First-principles data

| Compound | Space group | Theory | Remark | Energy of mixing from MnPtSe4 and MnPtS4 in the P2/m structure [meV/atom] |
|---|---|---|---|---|
| PtMnSe$_{2}$S$_{2}$ | P2/m | r2SCAN+rVV10 | not the ground state; doubtful: the cell and its end members may not have kept one structure | 7.097 |